First-principles data

According to rev-vdW-DF2, the reaction CoCp(CO)* → Co(Cp)* + CO* on Co/Si-terminated CoSi2(110) (remark: this method missed its lab check) has an activation energy (E_a) relative to the adsorbed reactant state of 0.61 eV.
At the rev-vdW-DF2//r2SCAN+rVV10 level, the reaction F* + H* → HF (ligand's removal by adsorbed hydrogen; following HF → F* + H*) on bare Ir(111) (1.02 nm² cell) (remark: not checked against measurements) shows a reaction energy ΔE_r to the isolated products of 0.07 eV, a reaction energy to the adsorbed products, before desorption of -0.06 eV and a desorption energy of the gaseous product of 0.13 eV.
At the DFT-r2SCAN level, substitutional F at the O site in a-InGaZnO with In:Ga:Zn = 1:1:2 (charge -1, as a fluoride ion, with two electrons trapped near it, with F bonded to Zn at 1.96 Å, In at 2.19 Å) (remark: a learned potential made the glass; in a larger cell the conduction band may take its electrons) shows a harmonic frequency of the defect's highest localized mode with the host clamped of 366 1/cm and a Bader effective charge of that F of -0.78 e.
At the PBE0-D3(BJ)//ωB97X-D3(BJ) level, the gas-phase dissociative ionization e⁻ + TiCp(NMe2) → TiCp + NMe2⁺ + 2 e⁻ (remark: not checked against measurements; a ground state's spin is unsure; the ion is taken intact, though it has a lower isomer) shows a reaction threshold energy from thermochemistry at 0 K of 12.25 eV.
At the r2SCAN with HSE06 band edges level, interstitial Pt in MgO [Fm-3m] (remark: a lower state may be missing; spin-orbit coupling matters here, and is left out; less sure for a partly filled d or f shell; the host's gap may be too narrow) shows a (0/1+) level relative to the valence band maximum of 2.79 eV and a (0/1+) level's depth below the conduction band minimum of 3.75 eV.
According to HISS, B on Ge's site next to a vacancy of Si in zinc-blende SiGe [F-43m] (an ordered alloy, net spin 2 μB at charge -1 and 1 μB at charge -2) (remark: the spin is unsure; the pair isn't bound at some charges) has a ΔQ in the one-dimensional configuration coordinate diagram (-1/-2) of 2.71 amu^½ Å and a largest atomic displacement between the -1 and -2 charge states of 0.15 angstrom.
At the DFT-HSE06 level, an O vacancy (charge +1; the missing O was bonded to 2 In and 1 Ga; nearest metals In at 2.0 Å, Ga at 2.0 Å, In at 2.7 Å, Ga at 2.9 Å and Zn at 3.3 Å) in low-density amorphous InGaZnO₄ (5.53 g/cm³) (remark: not checked against measurements; a learned potential made the glass) shows a relative energy E_rel (zero at the mean of the two neighboring charge states, positive for a never-stable form) of 0.59 eV.
According to DFT-PBEsol, the band of the Si-O stretch of O bonded to two Al and Si (mixed with the skeletal bend at Si bonded to three C and O; one mode per cell) at the reacting site after the step O-H* + SiMe3(NMe2) → O-SiMe3* + HNMe2 on hydroxylated alpha-Al₂O₃ (0001) carrying 15.3 × 10¹⁴ bridging OH/cm² (1.4 nm² supercell) (remark: not checked against measurements; the product may have lower forms) has an IR intensity per cell from the dynamic dipole normal to the surface of 180 km/mol.